* single gas-phase pair of neutral F and Cs atoms, lowest of the calculated electronic states: scalar-relativistic r2SCAN HOMO level at 1.1 Å separation -3.45 eV, HOMO level at 1.2 Å separation -3.56 eV, HOMO level at 1.3 Å separation -3.69 eV, HOMO level at 1.4 Å separation -3.90 eV, HOMO level at 1.5 Å separation -4.20 eV, HOMO level at 1.6 Å separation -4.58 eV